The complex formed by an oxygen atom occupying a nitrogen lattice site and a zirconium atom occupying an aluminum lattice site in wurtzite aluminum nitride [P6₃mc, no. 186] (charge 0, spin 1, about Cs symmetry, nucleus: Al with 4 N at 1.84 to 1.90 Å, 3.26 Å from the atom with the most spin, mean of 2 alike) was studied in DD-PBE0 on HSE06 geometries (remark: the ground state is unsure; the sign means little, as η is near 1), where its quadrupole coupling eQVzz/h of ²⁷Al equals -2.59 MHz. Within rev-vdW-DF2, an ordered monolayer of the thiol C4H10S (R-SH → RS* + ½ H2, R = butyl) on bare θ-TaN(0001), ending in Ta (3.84 molecules per nm², 2 per cell) (remark: not checked against measurements; the uncoated surface has a lower, rebuilt form) is found to have a reaction energy per molecule (from the uncoated surface and the gas, negative if favourable) of -3.21 eV and a reaction energy per area (from the uncoated surface and the gas, negative if favourable) of -12.3 eV/nm². The band of the symmetric C-H stretch of CH3 bonded to N (5 modes per cell) at the reacting site after the step La-O-H* + Hf(NMe2)4 → La-O-Hf(NMe2)3* + HNMe2 (earlier: LaCp3 binds at O-H and loses Cp as CpH, then H2O replaces the grafted group's Cp with OH, releasing CpH (twice)) on (101) surface of α-cristobalite SiO₂ with 4.9 Q³ silanols/nm² (supercell cross-section 1.6 nm²) was studied in DFT-PBEsol (remark: another conformer than in r2SCAN+rVV10; other bonds also changed, which the equation doesn't show; the product may have lower forms), where its mean length of the stretching bonds equals 1.112 Å. Within HISS, an N vacancy with 2 F atoms added near the interface between Si₃N₄ and the polar faces of GaN (1.4 Å deep in a-Si₃N₄ on N-face GaN (0001̄), interface 2) (remark: one site in one model; the same calculation in HSE06 missed its lab check) is found to have a transition level above valence band of GaN (+2/+1) of 1.19 eV and a transition level above valence band of GaN (+1/-1) of 2.46 eV. Within DFT-r2SCAN, Cr in solid solution in orthorhombic rhodium silicide [Pnma, no. 62] (rich limits from the elemental reference phases or the onset of spontaneous vacancy formation, neglecting secondary compound phases) (remark: this method missed its lab check; this route is in doubt) is found to have an equilibrium activation energy of diffusion by Rh vacancies, from its most stable site (Rh-rich) of 6.32 eV and an equilibrium activation energy of diffusion by Rh vacancies, from its most stable site (Si-rich) of 4.15 eV. Within HSE06 ΔSCF on r2SCAN+rVV10 geometries, a surface O atom (bonded to 3 Al, and to Al of the adsorbate; 2.7 Å below the adsorbate-free surface's top heavy atom) beside the adsorbed product of the step O-H* + AlMe2(OiPr) → O-AlMe(OiPr)* + CH4 on chlorinated α-Al₂O₃(0001) (5.1 terminal Cl/nm², 5.1 bridging OH/nm²) (surface coverage 0.73 nm⁻²) (remark: its lab check passed, but had no case like this; the product may have lower forms) is found to have a core-level O 1s binding energy (from the vacuum level of the adsorbate-free surface, calibrated to one measured line) of 538.17 eV and a core-level O 1s binding-energy shift (relative to the substrate's own line) of 0.09 eV. Within harmonic transition-state theory on rev-vdW-DF2, the reaction HI* → H* + I* on Ru(0001) precovered with 0.6 cymene per nm² (1.59 nm² cell, cymene: p-cymene) (remark: this method missed its lab check on clean surfaces' barriers; an adsorbed state may be short-lived; the path may rise further; only an estimate, as no saddle converged) is found to have a log10 of the forward rate constant in s⁻¹ (200 °C) of 10.3, a log10 of the forward rate constant in s⁻¹ (300 °C) of 10.7 and a log10 of the forward rate constant in s⁻¹ (400 °C) of 11.1. Indium diffusion via vacancies in cubic hafnium mononitride [Fm3̄m, no. 225] (substituting for N, as a complex with a vacant N site) was studied in DFT-r2SCAN (remark: this method missed its lab check), where its activation energy of diffusion at a fixed vacancy concentration equals 2.80 eV. Within LAK on r2SCAN geometries, an O atom (bonded to 2 In and 1 Ga; 2.37 Å from the defect) at interstitial H (charge -1; as H on metal; nearest metals Ga at 1.7 Å, In at 2.0 Å, Ga at 2.6 Å, In at 3.6 Å and Ga at 3.7 Å) in In-Ga-O in the amorphous phase (In:Ga at. ratio 3:1) (remark: such values missed their lab check; a learned potential made the glass; usually not the lowest form at this charge) is found to have a quadrupole coupling C_Q of ¹⁷O of 5.51 MHz. Within DFT-PBEsol, cubic zinc-blende AlN with 4.17% of the cations substituted by Sb (zero pressure, one Al₄₆Sb₂N₄₈ SQS) (remark: the same calculation in HSE06 missed its lab check) is found to have a computed band gap (counting any defect levels) of 0.6 eV. A molybdenum atom occupying a germanium lattice site in rutile germania [P4₂/mnm, no. 136] (net magnetization 1 μB (q = +1), 2 μB (q = 0)) was studied in HISS (remark: such barriers missed their lab check, and real ones can be far lower), where its classical capture barrier from the configuration-coordinate curves (electron capture at charge +1) equals 0.46 eV, its Marcus capture barrier (electron capture at charge +1) equals 0.46 eV, its classical capture barrier from the configuration-coordinate curves (hole capture at charge 0) equals 0.95 eV and its Marcus capture barrier (hole capture at charge 0) equals 0.90 eV. Within DFT (LDA), Sc- and Mo-codoped o-HfO₂ (Pca2₁), Sc at 6.25% and Mo at 3.12% of the cation sublattice (stress-free, one Hf₂₉Sc₂MoO₆₄ SQS, homogeneous ferroelectric reversal, oxygen shifting across the cation planes via the Pbcm phase) (remark: not checked against measurements) is found to have a switching barrier of 158.5 meV per formula unit, an energy of the reversed state relative to the start, with the dopants left in place of 1.4 meV per formula unit and a spontaneous polarization (half the charge switched along c) of 67.7 μC/cm².